First-principles data

TiW3 [Immm] was studied in HSE06, where its average DOS within approximately ±0.2 eV of the Fermi level equals 0.566 states/eV per atom and its mean Fermi speed equals 5.233 10⁵ m/s.

LuCuO2 [R-3m] was studied in r2SCAN, where its volume equals 14.6 Å3/atom.

Within PET-MAD-S 1.6 (machine-learned potential), B2 AlCo is found to have a volume of 11.2 Å3/atom.

La2CuAl intermetallic [Pmm2] was studied in PBEsol, where its volume equals 23.6 Å3/atom.

TiW2 intermetallic [Fd-3m] was studied in HSE12+SOC (remark: doubtful: it includes the strain energy of another functional's geometry), where its ΔE (vs. P-3m1 phase) equals 101.5 meV per atom.

scandium zirconium nitride (ScZrN2) [R-3m] was studied in HSE06, where its lowest q = 0 optical phonon frequency ν_opt (minus sign if imaginary) equals 206.1 cm-1.

Within r2SCAN, SnPbZnMgS4 [P2/m] (uniaxially strained by -1.2% along [010]) is found to have a lowest q = 0 optical phonon frequency ν_opt (minus sign if imaginary) of -54.99 cm-1.

Within HSE06, BGa2As2Sb [P3m1] is found to have a calculated minimum vertical band gap of 1.506 eV.

HgBeGeTe4 [I-4] was studied in HISS, where its calculated minimum vertical band gap equals 1.461 eV, its directional harmonic mean hole mass ⟨1/mh*⟩⁻¹ equals 0.219 m₀, its G_Hill equals 22.81 GPa, its aggregate Young's modulus Y (VRH) equals 56.99 GPa, its C11 equals 56.68 GPa and its C12 equals 24.15 GPa.

Within PBEsol, Al7P2N3Sb2 [R3m] is found to have an average DOS within approximately ±0.4 eV of the Fermi level of 0.251 states/eV per atom.

Within r2SCAN, calcium scandium tantalum oxide (Ca2ScTaO6) [P4/mmm] is found to have a volume of 12.9 Å3/atom.

Within SG4, MgYPdRh intermetallic [F-43m] is found to have an average DOS within approximately ±0.2 eV of the Fermi level of 0.485 states/eV per atom, a mean Fermi speed of 4.528 10⁵ m/s, a Drude plasma energy ħω_p averaged over directions of 4.555 eV and a direction-averaged ρλ of 12.49 10⁻¹⁶ Ω m².

lithium lutetium ruthenium oxide (LiLu2RuO6) [P2_1/c] (uniaxially strained by -2.4% along [010]) was studied in HSE06, where its net spin moment equals 0.30 μ_B/atom.

Within PBEsol, zinc-blende BeTe ([110], [001] shear strain component = +2.25%) is found to have an energy difference ΔE with respect to the unstrained lattice of 1.758 meV per atom and a shear stress component of 1.137 GPa.

Within PBEsol, Mo3AlGa2Sb3 [Fmm2] is found to have an average DOS within approximately ±0.4 eV of the Fermi level of 0.233 states/eV per atom, a G_Hill of 119.8 GPa, an aggregate Young's modulus Y (VRH) of 285.7 GPa, a Γ-point frequency of the computational cell's topmost phonon branch of 325.9 cm-1, an energy relative to the composition-weighted average of MoAlSb and MoGaSb in their I4mm forms of 1.589 meV per atom and a Poisson's ratio from the Hill-averaged bulk and shear moduli of 0.193.

Hf2BTe [R-3m] was studied in r2SCAN, where its volume equals 18.9 Å3/atom.

scandium nickel aluminum silicide (Sc3NiAl3Si2) [P-62m] was studied in MACE-MPA-0 (machine-learned potential), where its G_Hill equals 70.24 GPa, its aggregate Young's modulus Y (VRH) equals 171.3 GPa, its C11 equals 174.3 GPa, its C12 equals 58.16 GPa, its C13 equals 65.93 GPa and its C33 equals 190.0 GPa.

Within PET-MAD-S 1.6 (machine-learned potential), nickel silicide (NiSi) [Pmmn] is found to have a lowest q = 0 optical phonon frequency ν_opt (minus sign if imaginary) of 181.8 cm-1.

Within r2SCAN, LiVF6 [C2/m] (remark: doubtful: two programs disagree under PBEsol) is found to have an a of 8.963 Å and a unit cell dimension c of 5.159 Å.

Within r2SCAN, Na5Ga2 intermetallic [R-3m] is found to have a ρ of 2.380 g/cc, an avg. NN distance rNN of 2.930 Å, an a of 5.358 Å, a unit cell dimension c of 21.42 Å and a mean Ga-site bond distance (CN = 14) of 3.407 Å.

Within rSCAN, indium aluminum arsenide (In2AlAs3) [P-3m1] (remark: doubtful) is found to have an average DOS within approximately ±0.2 eV of the Fermi level of 0.458 states/eV per atom.

YMgAl intermetallic [P-62m] was studied in LDA, where its average DOS within approximately ±0.2 eV of the Fermi level equals 0.581 states/eV per atom.

Within DD-PBE0, gallium aluminum phosphide (GaAl2P3) [I-4m2] is found to have a calculated minimum vertical band gap of 2.457 eV.

Sn3GeS2Se6 [P3m1] (uniaxially strained by +2.4% along [1-100]) was studied in r2SCAN+D3(BJ), where its calculated minimum vertical band gap equals 0.692 eV.